amorphous InGaZnO4 of low density (5.53 g/cm³), O atom (bonded to 3 In and 1 Zn; 3.03 Å from the defect) at interstitial H (charge +1; as a hydroxyl; nearest metals Zn at 2.4 Å, Zn at 2.5 Å, Zn at 2.7 Å, In at 3.1 Å and Ga at 3.4 Å) by DFT (r2SCAN) (remark: such values missed their lab check; a learned potential made the glass; includes a lasting rearrangement of the glass; the sign means little, as η is near 1) => ¹⁷O quadrupole coupling C_Q (eQV_zz/h) -2.24 MHz, EFG asymmetry parameter η 0.98